Calculated properties

With vdW-DF3-opt1, we obtain for the (100) orthorhombic GeNbNi surface (space group Pnma) (12.5 Å film) (remark: doubtful: it includes the strain energy of another functional's geometry) an E_surf of 2.89 J m-2.
With DFT-PBEsol, we obtain for rhombohedral Ag₄Au₅Cu₆ (space group R3) a DOS near E_F (about ±0.4 eV) of 0.310 states/eV per atom and a ΔE_mix vs. P3̄m1 Au₃Cu₂ and P3̄m1 Ag₃Cu₂ of -19.26 meV atom⁻¹.
Calculations on trigonal Hf₄Se₆Te₄Zr (space group P3m1) with DFT-r2SCAN yield a DOS near E_F (about ±0.4 eV) of 0.171 states/eV per atom.
With PET-OMAD-S (machine-learned potential), we obtain for a neutral Y vacancy in SrMg9Y2 (space group R-3m) (48-atom cell, from the pure elements) an E_form of 1.75 eV.
With DFT-PBEsol, we obtain for V_Au[0] (next to 6 Sb) in cubic Au₄GeSb₃ (space group Pm3̄m) (32-atom cell, from the pure elements) (remark: doubtful) an E_form of 0.54 eV.
With DFT-r2SCAN, we obtain for the (100) surface of MgY4In3 (space group I4/mmm) (13.1 Å film) a DOS near E_F (about ±0.2 eV) of 0.796 states/eV per atom.
With PET-OMat-S (machine-learned potential), we obtain for the (100) surface of CaRh2Ge2 (space group P4/nmm) (4.2 Å film) an E_surf of 1.08 J m-2.
With DFT-r2SCAN, we obtain for neutral vanadium on the S site in triclinic F₃Na₂O₄SV (space group P1̄) (44-atom cell) a mean outward NN displacement Δr around the defect of 0.227 Å and a maximum change in position of a host atom of 0.266 Å.